Computed values

Crystal  Case  Method  Remark  Distortion energy of the surface on adsorption [eV]  Adsorbate deformation energy [eV]  Interaction energy of the strained adsorbate and surface in the distortion/interaction analysis [eV]  non-local van der Waals contribution to the adsorption energy [eV]
acetylacetone (enol) adsorbed on Si(100)-(2×1), with one NH2 and one H on each dimer, and every NH2 on the same side of the row  molecular adsorption, coverage 0.85 nm⁻²  r²SCAN+rVV10  at best metastable, as a reacted form is lower in r2SCAN+rVV10  0.05  0.01  -0.59  -0.28
Ti(C5Me5)(OMe)3 adsorbed on α-cristobalite SiO2(101) with 4.9 single silanols per nm²  molecular adsorption, coverage 0.61 nm⁻²  r²SCAN+rVV10  -  0.41  0.28  -1.99  -0.51